1. amorphous HfO₂ (6.7 F nm⁻²), reaction Hf* + 4 F* → Hf vacancy + HfF4(g) at a top Hf atom (originally bonded to 5 F and 1 O), 1.19 nm² cell: rev-vdW-DF2//r²SCAN+rVV10 (remark: not checked against measurements; one patch of a glass that a learned potential made; the surface is metastable, as it has a lower form) E_des of the etch product 3.40 eV
2. amorphous Al₂O₃ (7.2 F nm⁻²), reaction Al(C2H5)2* + F* → Al vacancy + AlF(C2H5)2(g) at a top Al atom (originally bonded to 2 O and 2 F), 1.11 nm² cell: HSE06-D3(BJ)//r²SCAN+rVV10 (remark: not checked against measurements; a state may be metastable; one patch of a glass that a learned potential made; the surface is metastable, as it has a lower form) E_des of the etch product 2.89 eV
3. NiCl₂(101̄4) surface, reaction Ni(acac)* + Cl* → Ni vacancy + NiCl(acac)(g) at a top Ni atom (originally bonded to 5 Cl), 1.44 nm² cell: rev-vdW-DF2//r²SCAN+rVV10 (remark: not checked against measurements) E_des of the etch product 2.31 eV
4. α-AlF3(01-12) with one added AlF3 unit, reaction AlH* + 2 F* → AlHF2(g) at the added Al atom (originally bonded to 5 F), 1.92 nm² cell: ωB97M-V//r²SCAN+rVV10 (remark: not checked against measurements) E_des of the etch product 3.20 eV